DFT-r2SCAN predicts that Al substituting for Ti at the coincidence interface of C54 TiSi2(001) with bcc Ta(110) (most stable site, one solute atom per 1.18 nm², matched at 6:15 surface cells, rotated by 10.7°, Ta strained by 1.6% and 0.2%, with a the shortest axis and c the longest) (remark: an idealized interface, with no sites tried inside the Ta) has a d_min(Al-Si) at the Al solute of 2.51 angstrom, a d_min(Al-Ta) at the Al solute of 2.71 angstrom, a d_min(Al-Ti) at the Al solute of 2.88 angstrom, an Al solute charge from Bader analysis of 1.21 e and an atomic volume of the Al solute (Voronoi) of 16.1 Å3.